r²SCAN gives monoclinic BaBi2Mo4O16 in C2/c, #15 a shear modulus of 26.5 GPa, a Young's modulus of 66.5 GPa, a Poisson ratio of 0.25, a density of 5.93 g/cm³, a hydrostatic bulk modulus of 43.4 GPa and a universal anisotropy index of 0.29.
r²SCAN predicts that orthorhombic Pd3PtAu2 in Cmmm, #65 has a shear modulus of 43.9 GPa, a Young's modulus of 122 GPa, a Poisson ratio of 0.39, a density of 15.9 g/cm³, a hydrostatic bulk modulus of 186 GPa and a universal anisotropy index of 2.3.